| formula | space group | system | functional | remark | result |
|---|---|---|---|---|---|
| Na2Sb2SeS3 | R-3m | - | DFT-PBEsol | - | electron effective mass 0.21 m₀ |
| In6N4PAs | P3m1, No. 156 | (0001) in-plane biaxial strain of +2%, no out-of-plane cell relaxation | DFT-PBEsol | doubtful | ΔE vs. the undeformed cell 9.112 meV/atom |
| LuFeZn4 | F-43m | - | rMS-RPBEl | - | calculated bandgap energy 0.00 eV |
| SiC | P-4m2 | +0.5% biaxial strain in the (001) plane | DFT-PBEsol | - | electronic density of states near the Fermi level (within about 0.2 eV) 0.250 states/eV per atom |
| intermetallic LaGa3 | I4/mmm, No. 139 | fixed YGa3 cell | PBEsol+SOC | - | calculated bandgap energy 0.00 eV |
| Ag2FeCuBi2O8 | P-4, No. 81 | - | PET-OMat-S (machine-learned potential) | - | V/N 16.2 Å³ per atom |
| CrMo2SiN2 | P4mm, No. 99 | - | hybrid DFT (HSE06) | - | electronic density of states near the Fermi level (within about 0.2 eV) 0.297 states/eV per atom |
| VMn2Ge | P4/mmm | - | TM | - | total magnetic moment per atom 0.25 μB/atom |
| ZrNbGa | I4/mmm | +2% uniaxial strain along [110] | DFT (r2SCAN) | - | electronic density of states near the Fermi level (within about 0.2 eV) 0.828 states/eV per atom; ΔE vs. the undeformed cell 5.463 meV/atom; uniaxial tensile stress (negative in compression) 4.862 GPa |
| intermetallic CaMg2Ru | Cmcm, No. 63 | - | hybrid DFT (HSE06) | - | calculated bandgap energy 0.00 eV |
| GeSiC | Ima2 | at 1.5 GPa | r2SCAN+D3(BJ) | - | calculated bandgap energy 0.00 eV |
| Fe2Co2Si (iron cobalt silicide) | R-3m, No. 166 | fixed Fe2Co2Al cell | DFT (r2SCAN) | - | electronic density of states near the Fermi level (within about 0.2 eV) 0.470 states/eV per atom; spin polarisation in the vicinity of the Fermi level -26.38 %; maximum spin magnetic moment on a single atom 2.867 μB; μ_orb of the most magnetic element 0.043 μB |
| intermetallic CrRu8 | I4/mmm, No. 139 | - | DFT-PBEsol | - | lowest ω_opt(Γ) (< 0 if imaginary) 135.0 cm⁻¹ |
| intermetallic Y2Pt3Pd3 | Pmmm, No. 47 | - | DFT-PBEsol | - | electronic density of states near the Fermi level (within about 0.2 eV) 0.723 states/eV per atom |
| intermetallic Pt2Al3 | P-3m1, No. 164 | - | DFT-PBEsol | - | V/N 15.8 Å³ per atom |
| Y3SbO6 | R-3, No. 148 | - | DFT (r2SCAN) | doubtful | hole effective mass mh* harmonically averaged over directions 2.148 m₀ |
| LaY2Co2B2N3 | I4/mmm | - | PET-OMat-S (machine-learned potential) | - | heat of formation -1.15 eV atom⁻¹ |
| SrSnZr2O6 (strontium tin zirconium oxide) | R3, No. 146 | - | MACE-MPA-0 (machine-learned potential) | - | lowest ω_opt(Γ) (< 0 if imaginary) 106.3 cm⁻¹ |
| Ca2WSeO8 | P2/c, No. 13 | - | N12-SX | - | calculated direct gap Eg,dir 5.999 eV |
| Ni3Sn | I4/mmm | - | DFT-PBEsol | - | C13 166.8 GPa; C33 241.7 GPa; C44 95.31 GPa; ν (Hill average) 0.336; polycrystalline longitudinal sound velocity 5.368 km s⁻¹; isotropic aggregate VS 2.666 km s⁻¹ |
| intermetallic Ru5Co | P2/m, No. 10 | fixed Fe5Co cell | DFT-PBEsol | doubtful: a control may not isolate what it is meant to, or may not be quite as described | electronic density of states near the Fermi level (within about 0.2 eV) 1.289 states/eV per atom |
| cuprous telluride | P21/c, No. 14 | - | DFT (LDA) | - | V/N 16.6 Å³ per atom |
| AlB2-type niobium diboride | - | under +3% shear between [11-20] and [0001] | SevenNet-l3i5 (machine-learned potential) | - | ΔE vs. the undeformed cell 4.179 meV/atom; tangential stress 4.761 GPa |
| SnGeSSe | P2/m | - | MACE-MPA-0 (machine-learned potential) | - | Hill-averaged shear modulus GH 25.06 GPa; VRH-averaged elastic modulus E 65.75 GPa; ν (Hill average) 0.312; polycrystalline longitudinal sound velocity 4.173 km s⁻¹; isotropic aggregate VS 2.183 km s⁻¹; Debye temperature from elastic constants 252.5 K |